HSE run on CaIr2B2, (010) slab, thickness ≈ 9 Å, Sr substituted for the outermost Ca finished: workfunction = 4.05 eV
r²SCAN run on Sc4PdZnGa2, (11-20) slab, ~9 Å thick ({110} of the parent cubic lattice), outermost Ga replaced by In finished: workfunction = 3.77 eV
WC run on BaInSb (100) surface (Pnma), 8.2 Å slab finished: workfunction = 3.39 eV
GGA-PBEsol run on VGe2 (100) surface (I4/mmm), 8.1 Å slab finished: workfunction = 4.53 eV
DFT-LDA run on PdAg4Sn, (100) film, about 9 Å thick (on the ordered crystal's own axes) (remark: doubtful) finished: workfunction = 4.67 eV
r²SCAN run on BaScAu (100) surface (P4/nmm), 7.2 Å slab finished: workfunction = 2.55 eV
GGA-PBEsol run on RuTlOCl4, sheet finished: workfunction = 6.48 eV
HSE run on Ag4Cu5, (001) slab, ~12 Å thick ({531} of the parent cubic lattice), outermost Ag replaced by Rh finished: workfunction = 4.43 eV
r2SCAN+SOC run on Ti3WAl2C2 (11-20) surface (P3m1), 6.0 Å slab finished: workfunction = 3.49 eV
DFT-LDA run on Ca2PtAu (110) surface (P4/mmm), 12.4 Å slab finished: workfunction = 3.24 eV
DFT-LDA run on Pd4Cu5 (110) surface (I4/mmm), 11.3 Å slab finished: workfunction = 5.18 eV
r²SCAN run on ZrTaW2C4 (001) surface (P21/m), 9.0 Å slab finished: workfunction = 3.27 eV